Computed values

Q: What does v2-sregTM give for a neutral P-on-B antisite defect (site 5 of 6) in B6N3P2As [P3m1] (cell size N_atoms = 48)?
A: The N(E) within ~0.4 eV of E_F is 0.102 states/eV per atom.

Task: estimate the r²SCAN+rVV10+SOC result for Sr2Zn3SnGe4 [P-4m2].
Answer: N(E) within ~0.4 eV of E_F 0.190 states/eV per atom

Task: estimate the HSE06 result for a neutral Ge vacancy in Hf2GeSb [P6_3/mmc] (cell size N_atoms = 32).
Answer: N(E) within ~0.4 eV of E_F 0.402 states/eV per atom

Q: What does HSE12 give for Te substituting for Se in Hf6CoSe2 [P31m] (1 in 6)?
A: The N(E) within ~0.4 eV of E_F is 0.398 states/eV per atom.

Task: estimate the PBEsol result for YMnCrSi2 [I-4m2].
Answer: N(E) within ~0.4 eV of E_F 0.925 states/eV per atom and max. atomic spin moment m_s 1.911 μB

Q: What does r²SCAN give for Nb6ON5 [I4/mmm]?
A: The N(E) within ~0.4 eV of E_F is 0.548 states/eV per atom.

Task: estimate the GAM result for Al replacing Ga in Mg2RhGa [P6_3/mmc] (substituted fraction x = 1/8).
Answer: N(E) within ~0.4 eV of E_F 0.496 states/eV per atom

Q: What does GAM give for Ti5Co6Ni [C2/m]?
A: The N(E) within ~0.4 eV of E_F is 0.838 states/eV per atom.

Task: estimate the LDA result for 4Hb-tantalum diselenide [P6_3/mmc].
Answer: N(E) within ~0.4 eV of E_F 0.562 states/eV per atom

Task: estimate the r²SCAN result for Bi replacing Ge in Fe13Ge3 [Pm-3m] (substituted fraction x = 1/6).
Answer: N(E) within ~0.4 eV of E_F 0.641 states/eV per atom, spin polarisation near the Fermi level -44.10 % and max. atomic spin moment m_s 2.891 μB

Task: estimate the HLE17 result for a neutral Hf vacancy (next to 4 S and 2 Se) in Hf3TaS2Se6 [P2/m] (cell size N_atoms = 36) (remark: doubtful: the cell, or its vacuum, may be too small for this result).
Answer: N(E) within ~0.4 eV of E_F 0.174 states/eV per atom

Task: estimate the r²SCAN+rVV10 result for Pd replacing Ni (site 3 of 3) in WNi7 [P-6m2] (substituted fraction x = 1/21).
Answer: N(E) within ~0.4 eV of E_F 1.198 states/eV per atom

Task: estimate the optPBE-vdW result for Cu replacing Pd (next to 6 Au and 6 Pd) in Pd5Au6 [C2/m] (substituted fraction x = 1/15).
Answer: N(E) within ~0.4 eV of E_F 0.729 states/eV per atom

Task: estimate the r²SCAN+D3(BJ)-ATM result for a neutral Y-on-Sc antisite defect in YSc2GaN [P4/mmm] (cell size N_atoms = 30).
Answer: N(E) within ~0.4 eV of E_F 0.434 states/eV per atom

Q: What does HSE06 give for neutral H in an interstitial position in BaZnIn6 [P4/mmm] (cell size N_atoms = 32)?
A: The N(E) within ~0.4 eV of E_F is 0.254 states/eV per atom.

Task: estimate the optB88-vdW result for Sb substituting for Ta (next to 13 Ta and 1 Te) in a sheet of Ta5Te2 (1 in 20).
Answer: N(E) within ~0.4 eV of E_F 0.632 states/eV per atom

Task: estimate the PBEsol result for N replacing C (site 5 of 7) in Ti3TaNb3C7 [R3m] (dopant: N, 14.3%).
Answer: N(E) within ~0.4 eV of E_F 0.324 states/eV per atom

Task: estimate the r²SCAN result for Ca2YAu2AgIn3 [Cm].
Answer: N(E) within ~0.4 eV of E_F 0.472 states/eV per atom

Q: What does HSE06 give for Zr2Te3Se [Cm]?
A: The N(E) within ~0.4 eV of E_F is 0.209 states/eV per atom and the excess enthalpy over a mechanical mixture of C2/m ZrTe2 and C2/m ZrSe2 is -8.723 meV per atom.

Task: estimate the HSE06 result for a neutral Rh-on-Pd antisite defect in Y4Rh3Pd [P4/mmm] (cell size N_atoms = 32).
Answer: N(E) within ~0.4 eV of E_F 0.426 states/eV per atom

Task: estimate the r²SCAN+rVV10 result for LaNi2In [Pmma].
Answer: N(E) within ~0.4 eV of E_F 0.636 states/eV per atom

Q: What does r²SCAN+rVV10 give for CuNi5Ag6Al4 [Fmm2]?
A: The N(E) within ~0.4 eV of E_F is 0.476 states/eV per atom.

Q: What does TM give for N replacing O in LaSnO [P4/nmm] (substituted fraction x = 1/8) (remark: doubtful)?
A: The N(E) within ~0.4 eV of E_F is 0.322 states/eV per atom.

Q: What does HLE17 give for Sb7As [Fmm2] (remark: doubtful)?
A: The N(E) within ~0.4 eV of E_F is 0.146 states/eV per atom.

Q: What does r²SCAN+SOC give for Sb replacing Sn in Pd5SnP [P4/mmm] (substituted fraction x = 1/4)?
A: The N(E) within ~0.4 eV of E_F is 0.417 states/eV per atom.

Q: What does HSE06 give for Ba2Pd3AgIn4 [C222]?
A: The N(E) within ~0.4 eV of E_F is 0.485 states/eV per atom.

Q: What does mBEEF give for Hf6PtGe2 [P31m]?
A: The N(E) within ~0.4 eV of E_F is 0.874 states/eV per atom.

Q: What does HSE06 give for a neutral C vacancy (site 2 of 2) in Zr4C3O [Cmmm] (cell size N_atoms = 32)?
A: The N(E) within ~0.4 eV of E_F is 0.225 states/eV per atom.

Task: estimate the OFR2 result for TaW3S4Se4 [Cm].
Answer: N(E) within ~0.4 eV of E_F 0.275 states/eV per atom

Task: estimate the PBEsol result for Ta2VMoC2 [P3m1].
Answer: N(E) within ~0.4 eV of E_F 0.424 states/eV per atom

Q: What does HSE06 give for a neutral Nb vacancy (site 3 of 4) in Nb7Mo [P4/mmm] (cell size N_atoms = 32)?
A: The N(E) within ~0.4 eV of E_F is 1.005 states/eV per atom.

Q: What does r²SCAN+SOC give for ZrSn3S5BrTe2 [Cm] (widely separated impurity pair)?
A: The N(E) within ~0.4 eV of E_F is 0.256 states/eV per atom.